Calculated properties

4H-SiC (P6<sub>3</sub>mc, hexagonal), P<sub>Si</sub>-H<sub>i</sub> pair, at a hexagonal (h) Si lattice site, total spin moment 1 μB in the +1 charge state and 0 μB in the 0 charge state, a metastable rather than ground state in the +1 charge state; r2SCAN + one-dimensional multiphonon theory with HSE06 coupling (remark: one charge is never the lowest (negative U); the carrier changes its orbital on the way; other routes probably dominate; such values missed their lab check badly, and real capture can be far faster); direct multiphonon capture cross-section at 300 K (electron capture at charge +1) 1.1e-21 cm²
baddeleyite-type HfO<sub>2</sub>, Nb<sub>Hf</sub>, spin state with total moment 1 μB for defect charge 0 and 2 μB for defect charge -1; HSE06 + one-dimensional multiphonon theory (remark: such values missed their lab check badly, and real capture can be far faster); direct multiphonon capture cross-section at 300 K (electron capture at charge 0) 1.5e-15 cm²; direct multiphonon capture cross-section at 150 K (electron capture at charge 0) 2e-15 cm²; direct multiphonon capture cross-section at 450 K (electron capture at charge 0) 1.3e-15 cm²; direct multiphonon capture coefficient at 300 K (electron capture at charge 0) 1.4e-08 cm³/s; activation energy of the capture cross-section near 300 K (electron capture at charge 0) -0.01 eV
GaN, Sb<sub>N</sub>, spin state with total moment 1 μB for defect charge +1 and 0 μB for defect charge 0; HISS + one-dimensional multiphonon theory with HSE06 coupling (remark: from an extrapolated curve; such values missed their lab check badly, and real capture can be far faster); direct multiphonon capture cross-section at 300 K (hole capture at charge 0) 1.6e-16 cm²
beta-Si<sub>3</sub>N<sub>4</sub>, Sb<sub>Si</sub>, spin state with total moment 1 μB for defect charge -2 and 0 μB for defect charge -3; HSE06 + one-dimensional multiphonon theory (remark: it has rearranged away from the named sites; one vibration describes it poorly; the repulsion is overstated; depends on where the coupling is taken; such values missed their lab check badly, and real capture can be far faster); direct multiphonon capture cross-section at 300 K (electron capture at charge -2) 1.7e-21 cm²; direct multiphonon capture cross-section at 150 K (electron capture at charge -2) 4.3e-24 cm²; direct multiphonon capture cross-section at 450 K (electron capture at charge -2) 2.7e-20 cm²; direct multiphonon capture coefficient at 300 K (electron capture at charge -2) 2.3e-14 cm³/s; activation energy of the capture cross-section near 300 K (electron capture at charge -2) 0.19 eV
beta-Ga<sub>2</sub>O<sub>3</sub>, V<sub>Ga</sub>, Ga site with O coordination number 4 and average bond distance 1.84 Å, supercell moment 2 μB for charge +1, 1 μB for charge 0; HISS + one-dimensional multiphonon theory with HSE06 coupling (remark: the same atoms are lower as another defect; one charge is never the lowest (negative U); the host also self-traps holes; such values missed their lab check badly, and real capture can be far faster); direct multiphonon capture cross-section at 300 K (hole capture at charge 0) 2.7e-17 cm²
Si, Be<sub>Si</sub>, spin state with total moment 1 μB for defect charge -1 and 0 μB for defect charge -2; HSE06 + one-dimensional multiphonon theory (remark: from an extrapolated curve; other routes probably dominate; such values missed their lab check badly, and real capture can be far faster); direct multiphonon capture cross-section at 300 K (hole capture at charge -2) 2.7e-14 cm²; direct multiphonon capture cross-section at 150 K (hole capture at charge -2) 2.1e-14 cm²; direct multiphonon capture cross-section at 450 K (hole capture at charge -2) 4e-14 cm²; direct multiphonon capture coefficient at 300 K (hole capture at charge -2) 4.2e-07 cm³/s; activation energy of the capture cross-section near 300 K (hole capture at charge -2) 0.02 eV
InGaZnO<sub>4</sub> (P2/m, monoclinic), V<sub>O</sub>-V<sub>Zn</sub> pair, ordered cations, at the O site with nearest neighbours 2 Ga + 2 Zn (d<sub>avg</sub> = 1.99 Å), spin moment 1 μB in the +1 charge state and 0 μB in the 0 charge state; HSE06 + one-dimensional multiphonon theory (remark: one charge is never the lowest (negative U); the carrier changes its orbital on the way; from an extrapolated curve; near or past the s-wave limit, so it only shows fast capture; such values missed their lab check badly, and real capture can be far faster); direct multiphonon capture cross-section at 300 K (hole capture at charge 0) 2.5e-14 cm²; direct multiphonon capture cross-section at 150 K (hole capture at charge 0) 3.6e-14 cm²; direct multiphonon capture cross-section at 450 K (hole capture at charge 0) 2e-14 cm²; direct multiphonon capture coefficient at 300 K (hole capture at charge 0) 2.1e-07 cm³/s; activation energy of the capture cross-section near 300 K (hole capture at charge 0) -0.01 eV